Computed values

Q: What does rev-vdW-DF2 give for a 2-atom Sn cluster on a single sheet of h-BN (most stable cluster geometry obtained, surface reaction not included) (remark: the same calculation in r2SCAN+rVV10 missed its lab check)?
A: The binding energy per atom against isolated adatoms (positive if bound) is 0.99 eV and the energy to detach one atom as an isolated adatom is 1.97 eV.

Q: What does DFT (PBEsol) give for the band of the Si-Si stretch of SiH3 bonded to Si (mixed with the Ge-Si stretch of SiH2 bonded to Ge and Si; one mode per cell) at the reacting site after the step Si2H6(g) → Si2H5* + H* (at two bonded surface atoms (bare Si and bare Ge)) on otherwise H-terminated Si(110) (computational cell 1.3 nm² in area) (remark: the product may have lower forms)?
A: The mean length of the stretching bonds is 2.340 Å.

Q: What does r2SCAN+rVV10 on rev-vdW-DF2 geometries give for an ordered monolayer of the thiol C8H18S (R-SH → RS* + ½ H2, R = octyl) on bare β-Mo$_{2}$N(001) (molecular coverage 3.69 nm⁻², 2 per periodic cell) (remark: this kind of calculation missed its lab check; r2SCAN+rVV10's magnetism here may be an artefact; such changes were mostly too negative)?
A: The change in work function on coating is -0.87 eV.

Task: estimate the r2SCAN with half a core hole result for an O atom (neighbours Ga at 1.80 Å (which has 4 O), Zn at 1.90 Å (4 O), Zn at 1.97 Å (5 O)) in a-GaZnO (Ga:Zn = 2:1) (defect-free, melt-quenched sample 7, broadened by 1 eV, energy scale aligned to the experimental peak of ZnO) (remark: not checked against measurements; a learned potential made the glass).
Answer: peak cross-section of the O K-edge absorption (1st of 2 peaks) 0.66 Mb and peak cross-section of the O K-edge absorption (2nd of 2 peaks) 1.04 Mb

Q: What does HSE06 hybrid DFT give for the Si$_\text{P}$ defect in zincblende gallium phosphide (charge 0, spin 1/2, about Cs symmetry, nucleus: Ga with 3 P at 2.34 to 2.36 Å and 1 Si at 2.45 Å, 2.45 Å from the atom with the most spin) (remark: probably depends on the cell's size; sensitive to the k-mesh; the isotropic part lacks core polarization)?
A: The principal ⁶⁹Ga hyperfine value (smallest in size) is -15.8 MHz, the principal ⁶⁹Ga hyperfine value (middle in size) is -17.2 MHz and the principal ⁶⁹Ga hyperfine value (largest in size) is 105 MHz.

Task: estimate the r2SCAN+rVV10 on rev-vdW-DF2 geometries result for an ordered monolayer of the sulfonic acid C6H6O3S (R-SO3H → RSO3* + ½ H2, R = phenyl) on unmodified tantalum (110) (remark: not checked against measurements; a small difference, which magnifies errors; at one density or more, a ring has leant over, and binds through its carbons).
Answer: reaction energy per added molecule (on going from 3.72 to 4.35 per nm², negative if favourable) 2.3 eV

Q: What does r2SCAN-D4//ωB97X-D3(BJ) give for the gas-phase ion-pair formation e⁻ + Zn(NMe2)2 → Zn(NMe2)⁻ + NMe2⁺ (rearranged) + e⁻ (remark: not checked against measurements)?
A: The thermochemical threshold energy at 0 K is 7.37 eV.

Task: estimate the ωB97M-V/SMD//B3LYP-D4 with 12 explicit outer waters plus a DLPNO-CCSD(T) correction found without them result for the aqueous equilibrium [WO4]²⁻ + C6H5NO2 ⇌ [WO3(C6H4NO2)(OH)]²⁻ (ligand, in any protonation state: picolinate) (remark: not checked against measurements, and ωB97M-V/SMD's mean absolute error on binding constants is 2.5 log units).
Answer: log10 of the equilibrium constant at 25 °C 4.9

Task: estimate the rev-vdW-DF2 result for an ordered monolayer of the alcohol C8H18O (R-OH → RO* + ½ H2, R = octyl) on unmodified iridium (111) (molecular coverage 4.49 nm⁻², 2 per periodic cell) (remark: not checked against measurements; a thicker slab probably binds a little more strongly).
Answer: reaction energy per molecule (from the uncoated surface and the gas, negative if favourable) -0.57 eV and reaction energy per area (from the uncoated surface and the gas, negative if favourable) -2.6 eV/nm²

Task: estimate the RPBE//r2SCAN+rVV10 result for the reaction N-SiH3* + N2H4 → N-SiH2(NHNH2)* + H2 (co-reactant's ligand exchange; following N-H* + SiH3(NiPr2) → N-SiH3* + HNiPr2; the grafted Si is bonded to one NH of the surface) on β-Si$_{3}$N$_{4}$(0001) with respective NH$_{2}$ and NH surface densities of 6.0 and 6.0 nm⁻² (simulation box cross-sectional area: 1.50 nm2) (remark: r2SCAN+rVV10 missed its lab check on barriers; a higher saddle may lie on the way; the saddle covers only a later part of the step; the saddle covers only part of the step).
Answer: reverse barrier (from the adsorbed products) 1.47 eV

Task: estimate the r2SCAN+rVV10 result for the ligand transfer F* + SiCl4 → Cl* + SiFCl3, which hands Cl to the added Zn atom (originally bonded to 5 F) on ZnF$_{2}$(110) surface with one added formula unit of ZnF$_{2}$ (periodic surface cell, 1.65 nm² in area) (remark: the product has a lower form).
Answer: zero-point correction to the reaction energy (from the separated reactants to the separated products) 0.00 eV

Q: What does harmonic transition-state theory on rev-vdW-DF2 give for the reaction Ni(acac)2* → Ni(CH3C(O)CC(CH3)O)(acac)* + H* on Al/Ni-terminated NiAl(110) precovered with 3.0 C2H5 per nm² (1.64 nm² cell, acac: acetylacetonate) (remark: this method missed its lab check on clean surfaces' barriers; any barrier to entering the layer is left out; may be too fast, as any rise to the separated fragments isn't counted)?
A: The log10 of the reaction probability per collision from the gas (300 °C, if the layer doesn't block it) is -6.1.

Task: estimate the HSE06 on r2SCAN geometries result for a Zn atom (bonded to 4 O; to 5 O without the defect; 1.81 Å from the defect) at an O vacancy (charge 0; the missing O was bonded to 1 In, 1 Ga and 2 Zn; nearest metals Zn at 1.7 Å, In at 1.7 Å, Zn at 1.8 Å, Ga at 2.4 Å and Ga at 3.6 Å) in amorphous phase of In-Ga-Zn-O with 1:4:1 cation stoichiometry (remark: such values missed their lab check; a learned potential made the glass; the sign means little, as η is near 1).
Answer: quadrupole coupling C_Q of ⁶⁷Zn -17.9 MHz

Q: What does r2SCAN meta-GGA give for hydrogen-doped rutile GeO$_{2}$ (P42/mnm), 1.04% O-site substitution, 7.5×10²⁰ cm⁻³ (neutral dopants arranged periodically, fixed undoped r2SCAN cell, without spin-orbit interaction) (remark: the same calculation in HSE06 missed its lab check)?
A: The calculated change in the band gap (undoped host with as many electrons in jellium) is 0.001 eV, the rise of the absorption edge (undoped host with as many electrons in jellium) is 1.050 eV, the optical effective mass (undoped host with as many electrons in jellium) is 0.412 m_e and the unscreened plasma energy (undoped host with as many electrons in jellium) is 1.58 eV.

Task: estimate the optB88-vdW//rev-vdW-DF2 result for the elementary step SiHSi* + * → SiH* + Si* on Rh(100) (remark: not checked against measurements; an adsorbate has partly split).
Answer: reaction energy (each species adsorbed separately) -0.17 eV

Task: estimate the r2SCAN meta-GGA result for an O atom (bonded to 2 Ga and 1 Zn; 2.80 Å from the defect) at an O vacancy holding two H (charge 0; as two H on metals; the missing O was bonded to 1 Ga and 2 Zn; nearest metals Ga at 1.9 Å, Zn at 1.9 Å, Zn at 2.1 Å, Zn at 3.1 Å and Ga at 3.3 Å) in amorphous phase of In-Ga-Zn-O with 1:1:2 cation stoichiometry (remark: not checked against measurements; a learned potential made the glass; with the core hole its sign may differ).
Answer: initial-state O 1s binding-energy shift (relative to its element's mean in the defect-free film) 0.15 eV and initial-state O 1s binding-energy shift (relative to the same atom without the defect) -0.18 eV